Formula & Symmetry & System & lab value & Functional & Remark & E$_f$ [eV per atom] \\
\hline
monoclinic YTl$_2$BiSe$_3$S & #6 & - & - & SevenNet-0 (machine-learned potential) & - & -0.9 \\
cubic TaMn & #221 & - & - & RPA@r2SCAN & - & -0.3 \\
HfZrS3Se & Cm & - & - & optPBE-vdW & - & -1.7 \\
tetragonal NbIr$_2$Cu & #139 & - & - & DFT-r2SCAN & - & -0.4 \\
monoclinic Mg$_2$Y$_2$Cu$_2$As$_3$P & #8 & - & - & WC & doubtful: it includes the strain energy of another functional's geometry & -0.9 \\
tetragonal Cs$_2$Rb$_2$OBr$_2$ & #139 & - & - & r2SCAN+D3(BJ)-ATM & - & -1.8 \\
AgGaSeTe & I212121 & - & - & WC & - & -0.3 \\
tetragonal NiAuCu$_2$Sn$_8$ & #139 & - & - & DFT-PBEsol & - & -0.1 \\
monoclinic Li$_6$YLuBi$_4$ & #12 & - & - & BLYP & - & -0.7 \\
cubic BaF$_2$ & - & started as C2/m & formation enthalpy -1207.1 kJ/mol, or -4.1703 eV/atom (298 K) & MS2 & doubtful: it includes the strain energy of another functional's geometry & -3.8 \\
trigonal YLuZr & #156 & - & - & DFT-PBEsol & - & 0.1 \\
orthorhombic Ta$_3$Mo & #65 & - & - & PET-OMAD-S (machine-learned potential) & - & -0.1 \\
tetragonal La$_2$PSe & #123 & - & - & LDA+SOC & - & -1.8 \\
CsK2F3 & P-3m1 & - & - & DFT-HSE06 & - & -2.8 \\
hexagonal V$_2$W$_3$N$_5$ & #187 & - & - & SCAN & - & -0.7 \\
CsK4H5 & C2/m & - & - & MACE-MPA-0 (machine-learned potential) & - & -0.2 \\
trigonal LaPtSb & #156 & - & - & revTPSS & doubtful: it includes the strain energy of another functional's geometry & -1.1 \\
tetragonal CaLaPd & #107 & - & - & DFT-HSE06 & doubtful: it includes the strain energy of another functional's geometry & -0.6 \\
rhombohedral ordered HgS$_{0.2}$Se$_{0.8}$ & #160 & - & - & DFT-r2SCAN & - & -0.2 \\
rhombohedral Cu$_4$SnP$_{10}$ & #160 & - & - & PET-OMat-S (machine-learned potential) & - & -0.1 \\
rhombohedral ordered Sn$_{0.125}$Si$_{0.375}$Ge$_{0.5}$ & #160 & - & - & PET-MAD-S 1.6 (machine-learned potential) & - & 0.1 \\
tetragonal HfPt$_5$Al & #123 & - & - & DFT (LDA) & - & -1.0 \\
orthorhombic Nb$_3$RuCN$_2$ & #71 & - & - & MACE-MPA-0 (machine-learned potential) & - & -0.6 \\
Zn4BiTeSBr & I-4m2 & - & - & MACE-MPA-0 (machine-learned potential) & - & -0.2 \\
orthorhombic Cu$_5$ZnAl$_2$ & #65 & - & - & DFT-PBEsol & - & -0.2 \\
KPt2Se3 & R-3m & - & - & PET-OMAD-S (machine-learned potential) & - & -0.6 \\
LuCoSi & P4/nmm & - & - & SOGGA & - & -0.8 \\
rhombohedral Ba$_3$In$_4$O$_9$ & #148 & - & - & r2SCAN+rVV10 & doubtful: it includes the strain energy of another functional's geometry & -2.3 \\
Ba2SrLa4O9 & R3 & - & - & DFT-PBEsol & - & -3.1 \\
tetragonal CuTaAl$_6$ & #123 & - & - & PET-MAD-S 1.6 (machine-learned potential) & - & -0.1 \\
NaRuF6 & No. 149 & - & - & DFT-r2SCAN & - & -2.3 \\
trigonal PbCdSTe & #156 & - & - & DFT-PBEsol & - & -0.3 \\